First-principles data

Task: estimate the ωB97M-V/SMD//B3LYP-D4 result for Si-H oxidation at an edge SiH-H site of an H-terminated Si₁₀ cluster model of Si(100), by aqueous H2O2/HCl (one-step oxidation by 1 molar preassociated etchant with 3 added explicit waters) (remark: this method missed its lab check; probably too high, as this functional overestimates saddles with a long O-O bond).
Answer: electronic energy of the transition state relative to the separated reactants (Si-O forms, H-O forms, Si-H breaks, O-O breaks and H transfer) 95.6 kJ/mol

Q: What does ωB97M-V/SMD//B3LYP-D4 give for OH⁻ attack on an In(OH)2(H2O)-NHIn(OH)2(H2O) cluster representing InN with In–N bond rupture in aqueous medium (1 M etchant, +3 explicit H2O, hydrolytic cleavage) (remark: this method missed its lab check; includes the metal's uptake of water; the metal may hold too few waters; forms with a further bridge, which can be much lower, were left out)?
A: The electronic energy of the transition state relative to the separated reactants (In-N breaks and H transfer) is -75.7 kJ/mol.